Calculated properties

When MgIrGa4 (Pmma) is calculated with r2SCAN, the average imaginary part of the interband relative permittivity (800–2500 nm) is 23.

We ran r2SCAN on Ca2HfTiAs4 (P2/m, monoclinic) and found that its average imaginary part of the interband relative permittivity (800–2500 nm) is 15.

We ran r2SCAN on YNi4In (Cmmm, orthorhombic) and found that its average imaginary part of the interband relative permittivity (800–2500 nm) is 43.

When La3Ga4Si6 (P-3m1, trigonal) is calculated with r2SCAN, the average imaginary part of the interband relative permittivity (800–2500 nm) is 31.

When PtTi2Te6 (P-31m, trigonal) is calculated with r2SCAN+rVV10, the average imaginary part of the interband relative permittivity (800–2500 nm) is 17.

When Sc2InN (P63/mmc) is calculated with r2SCAN, the average imaginary part of the interband relative permittivity (800–2500 nm) is 18.

When Y2Ni4As3P (P-4m2, tetragonal) is calculated with r2SCAN, the average imaginary part of the interband relative permittivity (800–2500 nm) is 34.

We ran r2SCAN+rVV10 on alpha-AuSe and found that its average imaginary part of the interband relative permittivity (800–2500 nm) is 7.0.

We ran r2SCAN on Cu3Ag (C2/m, monoclinic) and found that its average imaginary part of the interband relative permittivity (800–2500 nm) is 6.2.

We ran r2SCAN on YZn5 (P6/mmm) and found that its average imaginary part of the interband relative permittivity (800–2500 nm) is 20.

We ran r2SCAN on ScB2C (Pbam, orthorhombic) and found that its average imaginary part of the interband relative permittivity (800–2500 nm) is 18.

When Hf4InC2S (P-6m2, hexagonal) is calculated with r2SCAN, the average imaginary part of the interband relative permittivity (800–2500 nm) is 32.